## Mg migration along the Σ9 (221)[1-10] symmetrical tilt grain boundary in fcc Rh
RPBE results
remark: the same calculation in r2SCAN missed its lab check
total activation energy for diffusion along [1-10]: 1.83 eV
total activation energy for diffusion along [11-4]: 2.33 eV
change in diffusion activation energy from bulk to boundary (direction of lowest activation energy): -1.49 eV
Ea,gb(min) − Ea,bulk + ΔE_seg: -1.64 eV

## paraguanajuatite (bismuth selenide), substitutional Si impurity at the Bi site (Si(Bi))
HSE06 hybrid DFT results
minimum Si–Se interatomic distance in charge state +1: 2.29 Å
magnitude of the Si displacement from its lattice site for defect charge +1: 0.72 Å

## IrO2 [P42/mnm], rutile-type structure, in shear on (001) along [010], other stresses relaxed
RPBE results
remark: not checked against measurements; the crystal gives way abruptly
engineering shear strain γ at the ideal shear strength: 37.6 %

## iridium monosilicide [Pnma, no. 62], vacancy-mediated Mn diffusion, Ir sublattice, paired with V_Ir, lattice parameters b < a < c
r2SCAN meta-GGA results
remark: not checked against measurements
vacancy–solute binding energy, positive for attraction: 0.05 eV

## GaN(0001), with three F for every four top Ga atoms, after replacing 2.9 N per nm² by 3 F each, reaction N(surface) + 3 HF(g) → 3 F(surface) + NH3(g), 1.05 nm² cell
rev-vdW-DF2//r2SCAN+rVV10 results
remark: not checked against measurements; a rebuilt layer, which a real surface needn't reach; the polar slab has an unscreened field
average ΔE of reaction over the coverage range from zero to the present coverage: -2.39 eV
average reaction energy from 1.9 per nm² to this coverage: -2.51 eV

## RuTi [Pm-3m, no. 221], vacancy-mediated Zn diffusion, Ti-site substitutional–vacancy pair, vacancy also on the Ti site
optB86b-vdW on r2SCAN geometries results
remark: not checked against measurements; an upper bound; activation energies built on it missed their lab check
Em (3D): 2.62 eV
highest saddle-point energy for solute jumps, relative to the most stable solute–vacancy pair: 1.97 eV

## clean InP(110), C atom (in C2H6In; bonded to 3 H and In; C-In 2.16 Å) of the adsorbed product of the step InMe3 → InMe2* + Me*, coverage 0.68 × 10¹⁴ cm⁻²
PBEsol ΔSCF on r2SCAN+rVV10 geometries results
remark: its lab check passed, but had no case like this; the product may have lower forms
C 1s core-level binding energy (CLBE, from the surface's pre-adsorption vacuum level, aligned to one measured peak): 288.73 eV

## a rearranged form of bare monoclinic ZrO2(001), after adsorbing 5.6 HCl per nm², 1.07 nm² cell
r2SCAN+rVV10 results
remark: a rebuilt layer, which a real surface needn't reach
mean Bader charge per added chlorine atom bonded to 2 Zr: -0.70 e
mean Cl-Zr bond distance for added Cl coordinated to 2 Zr: 2.760 Å

## HfO2 [Pca21], W on Hf's site, charge -1, spin 3/2, about C1 symmetry, nucleus: W with 6 O at 2.07 to 2.23 Å, part of the defect and with the most spin
HSE06 hybrid DFT results
remark: transition-metal guests' couplings missed their lab check; much of the isotropic part may be the PAW potential's error; the PAW potential made test molecules' isotropic parts too large; the electron may be partly the host's own; the orbital term is left out, and may be large; the isotropic part lacks core polarization; in a test radical the isotropic part was over 25% off the all-electron value
¹⁸³W Fermi contact coupling a_iso: -154 MHz

## product complex of the gas-phase abstraction Si(CH3)3(N(CH3)2) + O → Si(CH3)3(N(CH2)(CH3)) + OH, multiplicity = 3
ωB97X-D3(BJ) results
molar entropy at 298 K and 1 bar referenced to the isolated reactants: -105.4 J/(mol K)
overall charge on the first reactant's atoms by Hirshfeld (stockholder) partitioning: 0.20 e
net unpaired spin population on the atoms from the first reactant: 1.01

## orthorhombic Hf0.5Zr0.5O2 slab between the (111) surfaces of two TiN electrodes, Zr atom (bonded to 6 O at 2.08 to 2.40 Å and 1 F at 2.15 Å; bonded to the added F; 2.8 Å into the orthorhombic Hf0.5Zr0.5O2 from the electrode's outer plane that the polarization points towards) at F on O's site (1.1 Å outside the electrode's outer plane that the polarization points towards) in a stack
LAK ΔSCF on r2SCAN geometries results
remark: atoms' shifts narrowly missed their lab check; one small model of the interface; includes a wider rearrangement of the stack; atoms move off their sites; the stack's own moments are left out; a final state screened by an electron from the metal, up to 1 eV under the poorly screened one; the oxide's binding energies are probably too high
Fermi-referenced Zr 3d binding energy of the solid minus the vacuum-referenced value for ZrF4 gas: -9.25 eV

## diamond cubic silicon, defect pair of substitutional S and a Ni interstitial (S(Si)–Ni(i)), minimum-energy configuration at every charge state
HSE06 hybrid DFT results
formation enthalpy change ΔHf of the defect (q = +2, EF = E_VBM) at -1.5% hydrostatic volumetric strain: 65 meV
formation enthalpy change ΔHf of the defect (q = +2, EF = E_VBM) at +1.5% hydrostatic volumetric strain: -64 meV
change in defect formation energy at -2% biaxial strain in the (001) plane, most favorable orientation, charge state +2, Fermi level at the VBM: 240 meV
change in defect formation energy at +2% biaxial strain in the (001) plane, most favorable orientation, charge state +2, Fermi level at the VBM: 184 meV
strain-induced shift in formation energy for the lowest-energy defect orientation, uniaxial stress along [110], -1% strain, q = +2, EF = E_VBM: 149 meV
strain-induced shift in formation energy for the lowest-energy defect orientation, uniaxial stress along [110], +1% strain, q = +2, EF = E_VBM: 17 meV

## amorphous InGaZnO_x (In/Ga/Zn molar ratio 3/2/1), H atom (of a hydroxyl; nearest O at 1.000 and 1.67 Å; its O has Ga at 1.90 Å (which has 4 O), Zn at 2.00 Å (5 O)) at interstitial H (charge +1; as a hydroxyl; nearest metals Ga at 2.2 Å, Ga at 2.4 Å, Zn at 2.5 Å, In at 3.0 Å and In at 3.0 Å)
LAK on r2SCAN geometries results
remark: such values missed their lab check, which had only other elements; a learned potential made the glass
²H NMR quadrupolar coupling parameter C_Q: 0.188 MHz
ηQ: 0.15

## molybdenum monocarbide [P-6m2, no. 187], vacancy-mediated Ni diffusion, Mo-site substitutional–vacancy pair, vacancy also on the Mo site
RPBE on r2SCAN geometries results
remark: not checked against measurements; activation energies built on it missed their lab check
migration energy in the (001) plane: 2.71 eV
Em (3D), upper bound: 3.24 eV
highest saddle-point energy for solute jumps, relative to the most stable solute–vacancy pair: 1.90 eV

## TaSi2 [P6222], dissolved Cd, rich limits set by the pure elements or spontaneous vacancies, ignoring other compounds
PBEsol on r2SCAN geometries results
remark: not checked against measurements
equilibrium Ea for interstitial diffusion from the ground-state site, Ta-rich: 5.97 eV
equilibrium Ea for interstitial diffusion from the ground-state site, Si-rich: 5.10 eV

## 4H-silicon carbide [P6_3mc, no. 186], substitutional Au impurity at the Si site (Au(Si)), 4H polytype, charge -1, spin 1, on the hexagonal site of Si, about Cs symmetry, nucleus: Si with 4 C at 1.83 to 1.89 Å, 3.16 Å from the atom with the most spin, mean of 2 alike
r2SCAN on HSE06 geometries results
remark: the ground state is unsure; the isotropic part lacks core polarization
isotropic ²⁹Si hyperfine parameter A_iso: 9.01 MHz
anisotropic ²⁹Si hyperfine constant b (A∥ = a + 2b): 0.23 MHz

## reaction Ti(CH3CH(CH3)O)* → Ti(CH3CH(CH2)O)* + H* on Si/Ti-terminated Ti5Si3(0001)
rev-vdW-DF2 results
remark: the program warned about an electronic state
transition-state C–H bond length for the bond being broken: 1.45 Å
magnitude of the TS imaginary frequency with the slab atoms held fixed: 1151 1/cm
ΔE_ZPE‡ for the forward reaction: -0.18 eV

## gaseous SiH2(py), name: dihydrido(pyridine)silicon
binary-encounter-Bethe (BEB) theory on G0W0 levels//ωB97X-D3(BJ) results
remark: not checked against measurements
total electron impact ionisation cross-section at 50 eV: 17.8 Å²
total electron impact ionisation cross-section at 70 eV: 18.3 Å²
total electron impact ionisation cross-section at 100 eV: 17.3 Å²
total electron impact ionisation cross-section at 200 eV: 13.3 Å²
total electron impact ionisation cross-section at 500 eV: 7.66 Å²
total electron impact ionisation cross-section at 1000 eV: 4.60 Å²

## one additional Ge atom in an sp²-bonded amorphous BN network, midgap Fermi level
r2SCAN meta-GGA results
remark: not checked against measurements; the glass is a bond-switching model; no lower charge was tried; the guest binds to a flaw of the glass in some cells
equilibrium charge state: 0.00 e

## α-cristobalite SiO2(101) with 4.9 single silanols per nm², band of the C-C stretch of CH bonded to two C and Mg (mixed with the bend of CH bonded to two C and Mg; the higher in wavenumber of 2 such; 2 modes per cell) at the reacting site after the step O-SiMe3* + MgCp2 → O-Mg(C5H5)* + Si(C5H5)Me3 (earlier: SiMe3(NMe2) binds at O-H and loses NMe2 as HNMe2), 1.6 nm² cell
DFT (PBEsol) results
remark: such values missed their lab check in r2SCAN+rVV10; the product may have lower forms
intensity-weighted mean harmonic frequency: 1358 1/cm

## clean (101)-oriented anatase-type TiO2 surface, C atom (in C3H7O; bonded to H, O and 2 C) of the adsorbed product of the step Ti(OiPr)4 → Ti(OiPr)3* + OiPr*, coverage 0.86 × 10¹⁴ cm⁻²
PBEsol ΔSCF on r2SCAN+rVV10 geometries results
remark: its lab check passed, but had no case like this; the product may have lower forms
C 1s core-level binding energy (CLBE, from the surface's pre-adsorption vacuum level, aligned to one measured peak): 291.68 eV

## amorphous InGaZnO_x (In/Ga/Zn molar ratio 1/2/1), Zn atom (neighbours O at 1.92, 1.95, 1.98 and 2.09 Å; nearest metal Ga at 3.07 Å; 2.68 Å from the defect) at an O vacancy with one H 3.4 Å away (charge 0; as H on metal; the missing O was bonded to 1 In, 2 Ga and 1 Zn; the metals nearest to the vacant site are In at 1.8 Å, Zn at 2.0 Å, Ga at 2.5 Å, Ga at 3.2 Å and Ga at 3.3 Å)
HSE06 on r2SCAN geometries results
remark: not checked against measurements; a learned potential made the glass; the isotropic part lacks core polarization; this form is never the stable one in HSE06
isotropic value of the ⁶⁷Zn hyperfine A tensor: 14.2 MHz
⁶⁷Zn hyperfine tensor eigenvalue closest to zero: 13.0 MHz
zinc-67 principal hyperfine parameter A of intermediate magnitude: 13.4 MHz
principal ⁶⁷Zn hyperfine coupling constant of largest magnitude: 16.1 MHz

## α-Al2O3 [R-3c], interstitial Co, charge +1, spin 1, about S6 symmetry, nucleus: Co with 6 O at 2.05 Å and 2 Al at 2.18 Å, part of the defect and with the most spin
PBEsol on HSE06 geometries results
spin density integrated over the atom's Voronoi cell: 1.749 electrons

## Al(CH3CH(CH2)CH3)2Cp adsorbed on Al/Cu-terminated η2-CuAl(001) (axes b < c < a)
r2SCAN+rVV10//rev-vdW-DF2 results
remark: the same calculation in rev-vdW-DF2 missed its lab check; an adsorbate's ring lies on the surface, and has nearly left its metal
formation energy E_f with respect to Al(CH3CH(CH2)CH3)2Cp(g): -1.81 eV
formation energy w.r.t. Al(s) + CH4(g) + H2(g): 10.45 eV

## Mo substituting for Ni at the Σ3 (111)[1-10] symmetric tilt grain boundary in NiAl with the CsCl structure, solute coverage of one atom per 0.57 nm²
DFT (PBEsol) results
remark: not checked against measurements
solute segregation energy to the energetically preferred site from a substitutional site in bulk NiAl (negative if bound): -0.28 eV

## regular Si-Si bond with 2 added H atoms near the SiO2/Si0.5Ge0.5(001) interface, Si0.5Ge0.5 strained to Si, 1.6 angstroms inside the Si0.5Ge0.5 from interface 1
HSE06 hybrid DFT results
remark: one site in one model; includes a wider rearrangement of the stack; its depth differs with its charge; not checked against measurements
passivation reaction energy Er (products minus reactants) using H2 molecules as the reference, with the Fermi level halfway between the Si0.5Ge0.5 band edges: 0.19 eV

## gas-phase protolysis SiH3N(CH3)2 + (CH3)2NNH2 → SiH2(N(CH3)2)(NHN(CH3)2) + H2
PW6B95-D3(BJ)//ωB97X-D3(BJ) results
enthalpy change from reactants to products at 298 K: -61.3 kJ/mol

## Ni-decorated Σ3(112)/[1-10] STGB in fcc-Al, interstitial solute, 1.28×10¹⁴ atoms/cm²
PBEsol + Landauer transport results
remark: the same calculation in r2SCAN missed its lab check on pure metals' clean boundaries; the solute changed the boundary's structure; may not be converged
change in specific resistance relative to the clean grain boundary: 0.071 fΩ m²
resistance-area product: 0.366 fΩ m²
electron reflection coefficient R (mean): 35.4 %
ballistic Landauer conductance per unit area: 0.9650 ×10¹⁵ S/m²

## SrF2 (111), reaction Sr* + 2 F* + PMe3(g) → Sr vacancy + SrF2(PMe3)(g) at a top Sr atom (originally bonded to 7 F), A = 1.29 nm² per surface cell
RPBE//r2SCAN+rVV10 results
remark: not checked against measurements
overall reaction energy, normalized per atom removed: 4.53 eV

## intact Si-O bond near the interface of amorphous SiO2 on (-201) β-Ga2O3, 1.7 Å into the amorphous SiO2 from interface 1, total charge 0, reaction: Si-O + a free H atom → Si• + H-O
LC-ωPBE results
remark: one path at one site in one model; the bonds that change differ from those named; an end point may not be fully relaxed; a higher saddle may be missing; more than one step, with one saddle converged; the path dips below its start; the reactants have a lower arrangement; not checked against measurements
forward barrier height: 1.04 eV

## titanium trialuminide [I4/mmm, no. 139], freestanding 0.75-nm-diameter nanowire oriented along the [001] direction, D0₂₂ structure, 24 atoms per repeat, Al18Ti6
r2SCAN meta-GGA results
remark: partly reconstructed from the ideal cut; magnetic here, unlike the bulk, perhaps spuriously
max. site magnetic moment: 1.59 μB
minimum atomic magnetic moment m_min (negative when opposite to the largest moment): -1.48 μB
signed sum of atomic magnetic moments in the 24-atom cell: 2.89 μB

## SnF4 (001), reaction Sn(CH3COO)* + F* + CH3COOH(g) → Sn(CH3COO)2* + HF(g) at a top Sn atom (originally bonded to 6 F), A = 1.65 nm² per surface cell
HSE06-D3(BJ)//r2SCAN+rVV10 results
remark: not checked against measurements
reaction energy of the ligand's uptake: 0.15 eV